transition-state theory on HSE06-D3(BJ)//r²SCAN+rVV10 predicts that the reaction O-[C5H13O2Si]* + Hf(NEtMe)4 → O-Hf(NEtMe)3* + [C5H13O2Si]NEtMe* (Hf(NEtMe)4 = tetrakis(ethylmethylamido)hafnium) at a full inhibitor layer of trimethoxy(propyl)silane (bound by Si(nPr)(OMe)3 + H* → SiC5H13O2* + CH4O; 2.5 per nm²), less one molecule per cell, on amorphous HfO2 with 6.7 OH per nm² (1.19 nm² cell, gas at 10 Pa) (remark: not checked against measurements; a by-product's leaving isn't counted; an unconfirmed saddle; crowded by its periodic images; one patch of a glass that a learned potential made; other bonds change too; the product can fall back, so it assumes a further step that takes 1 s; with estimated vibrations) has a log10(net TOF / s⁻¹) at 250 °C, without competing reactions of -16.9 and a log10(net TOF / s⁻¹) at 350 °C, without competing reactions of -17.1. transition-state theory on rev-vdW-DF2//r²SCAN+rVV10 gives the reaction Mo(CO)6 → Mo(CO)6* (between the inhibitors) at a full inhibitor layer of iodoethane (bound by EtI → C2H5* + I*; 2.6 per nm²), less one molecule per cell, on bare Mo(110) surface (1.54 nm² cell, gas at 10 Pa) (remark: not checked against measurements; from a constrained structure, not a true saddle; the inhibitors move aside, over an unknown barrier; the top is only an upper limit; the top may be a constrained point on the way into the layer; with estimated vibrations) a log10(net TOF / s⁻¹) at 150 °C, without competing reactions of 4.2, a log10(net TOF / s⁻¹) at 250 °C, without competing reactions of 4.2 and a log10(net TOF / s⁻¹) at 350 °C, without competing reactions of 4.1. transition-state theory on optB88-vdW//r²SCAN+rVV10 gives the reaction RuO4 → RuO3* + O* on bare Rh(111) surface (0.99 nm² cell, gas at 10 Pa) (remark: r2SCAN+rVV10 missed its lab check on sticking probabilities; a bond of the adsorbed molecule is much longer than in the gas; a higher saddle may lie on the way; a lower path may exist; its electronic state is in doubt; r2SCAN+rVV10's magnetism here may be an artefact) a log10(net TOF / s⁻¹) at 150 °C, without competing reactions of 4.3, a log10(net TOF / s⁻¹) at 250 °C, without competing reactions of 4.3, a log10(net TOF / s⁻¹) at 350 °C, without competing reactions of 4.2 and a log10(net TOF / s⁻¹) at 450 °C, without competing reactions of 4.2. transition-state theory on HSE06-D3(BJ)//r²SCAN+rVV10 gives the reaction Ru(CO)3(dmbd·H)* + H2 → RuH(CO)3* + dmbd·H2 on amorphous WO3 with 4.1 OH per nm² (a model of tungsten's native oxide), carrying the product of O-H* + Ru(dmbd)(CO)3 → O-Ru(CO)3(dmbd·H)* (1.46 nm² cell, gas at 10 Pa) (remark: not checked against measurements; a higher saddle may lie on the way; one patch of a glass that a learned potential made) a log10(net TOF / s⁻¹) at 150 °C, without competing reactions of -6.1, a log10(net TOF / s⁻¹) at 250 °C, without competing reactions of -4.2, a log10(net TOF / s⁻¹) at 350 °C, without competing reactions of -2.9 and a log10(net TOF / s⁻¹) at 450 °C, without competing reactions of -1.9. transition-state theory on rev-vdW-DF2//r²SCAN+rVV10 gives the reaction RuO4 → RuO4* (between the inhibitors) at a full inhibitor layer of butanoic acid (bound by nPrCOOH → C4H7O2* + ½ H2; 6.3 per nm²) on bare Ru(0001) (1.57 nm² cell, gas at 10 Pa) (remark: not checked against measurements; from a constrained structure, not a true saddle; the adsorbed precursor is ionized, so this holds only at about one per cell; the inhibitors move aside, over an unknown barrier; the top may be a constrained point on the way into the layer; with estimated vibrations) a log10(net TOF / s⁻¹) at 150 °C, without competing reactions of -23.7, a log10(net TOF / s⁻¹) at 250 °C, without competing reactions of -19.1 and a log10(net TOF / s⁻¹) at 350 °C, without competing reactions of -15.9. transition-state theory on HSE06-D3(BJ)//r²SCAN+rVV10 predicts that the reaction MoOF3* + H2 → MoHOF2* + HF on wurtzite CoO(0001) with 5.7 bridging OH per nm² (a model of cobalt's native oxide), carrying the product of MoOF4 → MoOF3* + F* (1.40 nm² cell, gas at 10 Pa) (remark: not checked against measurements; a lower path may exist; a spin crossing wasn't calculated; its electronic state is in doubt; the precursor's own reaction is doubtful; the products lie above the transition state; the saddle covers only part of the step) has a log10(net TOF / s⁻¹) at 150 °C, without competing reactions of -14.5, a log10(net TOF / s⁻¹) at 250 °C, without competing reactions of -11.1, a log10(net TOF / s⁻¹) at 350 °C, without competing reactions of -8.9 and a log10(net TOF / s⁻¹) at 450 °C, without competing reactions of -7.2. transition-state theory on optB88-vdW//r²SCAN+rVV10 predicts that the reaction [C8H17O3P]H* + Ru(EtCp)2 → [C8H17O3P]Ru(EtCp)* + EtCpH (Ru(EtCp)2 = bis(ethylcyclopentadienyl)ruthenium) at a full inhibitor layer of octylphosphonic acid (bound by OctPO3H2 + OH* → PC8H18O3* + H2O; 4.1 per nm²) on amorphous SiO2 with 4.1 OH per nm² (1.45 nm² cell, gas at 10 Pa) (remark: not checked against measurements; from a constrained structure, not a true saddle; one patch of a glass that a learned potential made; the final products' energy is unknown; the slab has a lower form; with estimated vibrations) has a log10(net TOF / s⁻¹) at 150 °C, without competing reactions of -58.6, a log10(net TOF / s⁻¹) at 250 °C, without competing reactions of -48.1 and a log10(net TOF / s⁻¹) at 350 °C, without competing reactions of -40.9. transition-state theory on rev-vdW-DF2//r²SCAN+rVV10 gives the reaction Mo(C6H6)2 → Mo(C6H6)* + C6H6* at a full inhibitor layer of butanethiol (bound by BuSH → C4H9S* + ½ H2; 6.1 per nm²), less one molecule per cell, on bare W(110) surface (1.48 nm² cell, gas at 10 Pa) (remark: not checked against measurements; a structure isn't fully relaxed; from a constrained structure, not a true saddle; the final products' energy is unknown; the inhibitors move aside, over an unknown barrier; the reference layer relaxed to a lower form; the top may be a constrained point on the way into the layer; with estimated vibrations) a log10(net TOF / s⁻¹) at 150 °C, without competing reactions of -58.3, a log10(net TOF / s⁻¹) at 250 °C, without competing reactions of -47.3 and a log10(net TOF / s⁻¹) at 350 °C, without competing reactions of -39.8. transition-state theory on r²SCAN+rVV10 gives the reaction Cl* + Hf(NEtMe)4 → NEtMe* + HfCl(NEtMe)3 (Hf(NEtMe)4 = tetrakis(ethylmethylamido)hafnium) on β-Si3N4(0001) terminated with 6.0 Cl/nm² and 6.0 NH/nm² (1.50 nm² cell, gas at 10 Pa) (remark: this method missed its lab check on sticking probabilities) a log10(net TOF / s⁻¹) at 150 °C, without competing reactions of -29.0, a log10(net TOF / s⁻¹) at 250 °C, without competing reactions of -24.7, a log10(net TOF / s⁻¹) at 350 °C, without competing reactions of -21.7 and a log10(net TOF / s⁻¹) at 450 °C, without competing reactions of -19.6. transition-state theory on optB88-vdW//r²SCAN+rVV10 predicts that the reaction [C4H7O2]* + Hf(NMe2)4 → NMe2* + [C4H7O2]Hf(NMe2)3* (Hf(NMe2)4 = tetrakis(dimethylamido)hafnium) at a full inhibitor layer of butanoic acid (bound by nPrCOOH → C4H7O2* + ½ H2; 6.1 per nm²), less one molecule per cell, on bare Cu(111) surface (1.48 nm² cell, gas at 10 Pa) (remark: not checked against measurements; a product has no bond to the surface, and might desorb; with estimated vibrations) has a log10(net TOF / s⁻¹) at 150 °C, without competing reactions of -27.4, a log10(net TOF / s⁻¹) at 250 °C, without competing reactions of -23.2 and a log10(net TOF / s⁻¹) at 350 °C, without competing reactions of -20.3. transition-state theory on optB88-vdW//r²SCAN+rVV10 predicts that the reaction MoCl5 → MoCl4* + Cl* at a full inhibitor layer of bis(dimethylamino)dimethylsilane (bound by SiMe2(NMe2)2 → SiC4H12N* + C2H6N*; 1.3 per nm²), less one molecule per cell, on bare TiSi2(001) in the C54 phase (1.57 nm² cell, gas at 10 Pa) (remark: not checked against measurements; its electronic state is in doubt; the product can fall back, so it assumes a further step that takes 1 s; the slab has a lower form; with estimated vibrations) has a log10(net TOF / s⁻¹) at 250 °C, without competing reactions of 3.4, a log10(net TOF / s⁻¹) at 400 °C, without competing reactions of 3.1 and a log10(net TOF / s⁻¹) at 550 °C, without competing reactions of 2.9. transition-state theory on ωB97M-V//r²SCAN+rVV10 predicts that the reaction O-H* + MoO2(acac)2 → O-MoO(OH)(acac)2* (MoO2(acac)2 = bis(acetylacetonato)dioxomolybdenum) on hydroxylated monoclinic ZrO2 (-111) surface with a bridging OH density of 4.5 nm⁻² (1.33 nm² cell, gas at 10 Pa) (remark: r2SCAN+rVV10 missed its lab check on sticking probabilities; crowded by its periodic images; includes a rearrangement of the surface; other bonds change too; the product can fall back, so it assumes a further step that takes 1 s; with estimated vibrations) has a log10(net TOF / s⁻¹) at 150 °C, without competing reactions of -6.7, a log10(net TOF / s⁻¹) at 250 °C, without competing reactions of -3.0, a log10(net TOF / s⁻¹) at 350 °C, without competing reactions of -2.5 and a log10(net TOF / s⁻¹) at 450 °C, without competing reactions of -4.5. transition-state theory on r²SCAN+rVV10 gives the reaction MoO2Br* + H2 → MoHOBr(OH)* on O-MoO2Br*-bearing amorphous Ta2O5 surface with 4.7 OH per nm², made by O-H* + MoO2Br2 → O-MoO2Br* + HBr (1.27 nm² cell, gas at 10 Pa) (remark: not checked against measurements; one patch of a glass that a learned potential made; the precursor's own reaction is doubtful; the product can fall back, so it assumes a further step that takes 1 s; the reference surface relaxed to a lower form; the slab has a lower form; with estimated vibrations) a log10(net TOF / s⁻¹) at 150 °C, without competing reactions of -18.2, a log10(net TOF / s⁻¹) at 250 °C, without competing reactions of -17.0, a log10(net TOF / s⁻¹) at 350 °C, without competing reactions of -16.1 and a log10(net TOF / s⁻¹) at 450 °C, without competing reactions of -15.5. transition-state theory on optB88-vdW//r²SCAN+rVV10 predicts that the reaction Mo(NMe2)3* + H2 → MoH(NMe2)2* + HNMe2 on disordered RuO2 layer on Ru(0001), with 3.8 OH per nm² (a model of ruthenium's native oxide), carrying the product of O-H* + Mo(NMe2)4 → O-Mo(NMe2)3* + HNMe2 (1.57 nm² cell, gas at 10 Pa) (remark: not checked against measurements; its electronic state is in doubt; one patch of a glass that a learned potential made; the precursor's own reaction is doubtful) has a log10(net TOF / s⁻¹) at 150 °C, without competing reactions of -20.9, a log10(net TOF / s⁻¹) at 250 °C, without competing reactions of -16.4, a log10(net TOF / s⁻¹) at 350 °C, without competing reactions of -13.3 and a log10(net TOF / s⁻¹) at 450 °C, without competing reactions of -11.1. transition-state theory on optB88-vdW//r²SCAN+rVV10 gives the reaction O-H* + ZnEt2 → O-ZnEt* + C2H6 (ZnEt2 = diethylzinc) at a full inhibitor layer of aniline (bound by aniline + OH* → C6H6N* + H2O; 4.5 per nm²) on amorphous Al2O3 with 7.2 OH/nm² (1.11 nm² cell, gas at 10 Pa) (remark: not checked against measurements; one patch of a glass that a learned potential made; the slab has a lower form; with estimated vibrations) a log10(net TOF / s⁻¹) at 150 °C, without competing reactions of -18.9, a log10(net TOF / s⁻¹) at 250 °C, without competing reactions of -15.6 and a log10(net TOF / s⁻¹) at 350 °C, without competing reactions of -13.2. transition-state theory on rev-vdW-DF2//r²SCAN+rVV10 predicts that the reaction C4H11O3Si* + H2 → Si(nBu)(OH)3 + H* at a full inhibitor layer of butyltrihydroxysilane (bound by Si(nBu)(OH)3 → SiC4H11O3* + ½ H2; 5.6 per nm²) on bare TiN(100) (1.78 nm² cell, gas at 10 Pa) (remark: r2SCAN+rVV10 missed its lab check on layers' densities and losses; a higher saddle may lie on the way) has a log10(net TOF / s⁻¹) at 150 °C, without competing reactions of -31.7, a log10(net TOF / s⁻¹) at 250 °C, without competing reactions of -25.0, a log10(net TOF / s⁻¹) at 350 °C, without competing reactions of -20.5 and a log10(net TOF / s⁻¹) at 450 °C, without competing reactions of -17.2.